Simulation summary

compound & system & functional & remark & energy at the top of the minimum-energy path relative to the unreacted neutral dangling bond and isolated H$_2$O [eV] \\
\hline
Si dangling bond back-bonded to one Ge, one O and one Si near the interface of HfO$_2$/SiO$_2$ on Si$_{0.75}$Ge$_{0.25}$(001) pseudomorphically strained to Si & 0.6 Å into the Si0.75Ge0.25 from interface 1, the upper (001) face of Si0.75Ge0.25 against SiO2, total charge 0, reaction: Si• + H2O → Si-OH + H & HISS & one path at one site in one model; the released atom ends up bonded, not free; an end point may not be fully relaxed; not checked against measurements & 0.61 \\
near-interface Ga dangling bond with three N back-bonds at SiO$_2$/GaN(1-100) & 0.7 Å into the GaN from interface 2, total charge 0, reaction: Ga• + H2O → Ga-OH + H & HISS & one path at one site in one model; a doubtful saddle; no saddle lies above both ends; not checked against measurements & 1.52 \\